At the HSE06 hybrid DFT level, a neutral silicon-site vacancy (site 1 of 5) in Ge6Si5C (#6) (72-atom cell, from the pure elements) (remark: doubtful: it includes the strain energy of another functional's geometry) shows a defect formation enthalpy ΔH_f of 2.45 eV.

According to HSE06 hybrid DFT, a neutral zirconium antisite on the barium site in Ba2ZrTiO6 (#225) (30-atom cell, from the pure elements) (remark: doubtful: the cell isn't fully relaxed) has a defect formation enthalpy ΔH_f of 2.62 eV.

According to PET-OMat-S (machine-learned potential), a neutral bismuth antisite on the tellurium site in BiSbTe (#62) (24-atom cell, from the pure elements) has a defect formation enthalpy ΔH_f of 0.71 eV.

At the r2SCAN meta-GGA level, a neutral Y vacancy (site 1 of 3) in Y8S7 (I4/mmm) (30-atom cell, S-rich) (remark: doubtful) shows a defect formation enthalpy ΔH_f of -2.88 eV.

According to MACE-MPA-0 (machine-learned potential), a neutral As vacancy in SrAs (Immm) (32-atom cell, Sr-rich) has a defect formation enthalpy ΔH_f of -0.34 eV.

According to vdW-DF-cx, a neutral tin-site vacancy (8-fold site) in HfSn2SiO8 (#119) (48-atom cell, from the pure elements) (remark: doubtful: it includes the strain energy of another functional's geometry) has a defect formation enthalpy ΔH_f of 12.52 eV.

At the PET-OMat-S (machine-learned potential) level, neutral interstitial gallium in TiNbGaC (#186) (32-atom cell, from the pure elements) shows a defect formation enthalpy ΔH_f of 1.24 eV.

According to DFT (PBEsol), a neutral iron-site vacancy in CsFeCl4 (cesium tetrachloroferrate(III)) (#62) (24-atom cell, from the pure elements) has a defect formation enthalpy ΔH_f of 4.26 eV.